First-principles data

With r²SCAN+U and HSE06, we obtain for NiCO4 (P2_1) (remark: signs depend on the cell's orientation) a piezoelectric charge coefficient d34 of -0.3 pC/N and a piezoelectric charge coefficient d36 of -0.3 pC/N.